We ran PBEsol on Al$_4$InN$_5$ (R-3m) and found that its volume per atom is 9.1 Å^3/atom. We ran MS2 on CdBi2 (I4122) (remark: doubtful) and found that its DOS within ~0.2 eV of E$_F$ is 0.123 states/eV per atom.